Q: What does r2SCAN+D3(BJ) give for orthorhombic GaInS3 (No. 36) (-3% uniaxial strain along [100])?
A: The d_max from S to its first coordination shell is 2.651 Å and the average lateral strain is 0.951 %.

Task: estimate the r2SCAN meta-GGA result for α-SnS (+1.2% biaxial strain in the (010) plane).
Answer: d_max from S to its first coordination shell 2.639 Å

Task: estimate the HSE06+D3 result for orthorhombic SiS2 (Ibam).
Answer: d_max from S to its first coordination shell 2.126 Å

Task: estimate the r2SCAN meta-GGA result for monoclinic RbHS (No. 11) (-0.75% biaxial strain in the (010) plane).
Answer: d_max from S to its first coordination shell 1.344 Å

Q: What does r2SCAN+D3(BJ) give for monoclinic Sb2AsS2 (No. 12) (at 2 GPa)?
A: The d_max from S to its first coordination shell is 2.687 Å and the relative volume change is -5.252 %.

Q: What does r2SCAN+D3(BJ) give for monoclinic Sn3S2Se4 (No. 8) (+0.5% biaxial strain in the (001) plane)?
A: The d_max from S to its first coordination shell is 2.617 Å and the perpendicular strain ε⊥ along the (001) normal is -0.361 %.

Q: What does HSE06+D3 give for Se5S3 (P1) (at 2 GPa)?
A: The d_max from S to its first coordination shell is 2.269 Å and the relative volume change is -16.25 %.

Q: What does HSE06 hybrid DFT give for orthorhombic CsPSSe2 (No. 71) (-0.8% uniaxial strain along [100])?
A: The d_max from S to its first coordination shell is 2.141 Å and the average lateral strain is 0.093 %.

Q: What does r2SCAN meta-GGA give for monoclinic AlGaS3 (No. 9) (+1% uniaxial strain along [001])?
A: The d_max from S to its first coordination shell is 2.335 Å and the average lateral strain is -0.263 %.

Q: What does r2SCAN meta-GGA give for triclinic Cu2BaGeS3Se (No. 1) (+1% biaxial strain in the (100) plane)?
A: The d_max from S to its first coordination shell is 2.502 Å and the perpendicular strain ε⊥ along the (100) normal is -0.813 %.

Task: estimate the GGA-PBEsol result for monoclinic VCsS2 (No. 15) (-3% uniaxial strain along [010]).
Answer: d_max from S to its first coordination shell 2.223 Å and average lateral strain 0.767 %

Q: What does HSE06 hybrid DFT give for orthorhombic CdCu2GeS2Se2 (No. 42) (-2.4% biaxial strain in the (001) plane)?
A: The d_max from S to its first coordination shell is 2.544 Å and the perpendicular strain ε⊥ along the (001) normal is 3.057 %.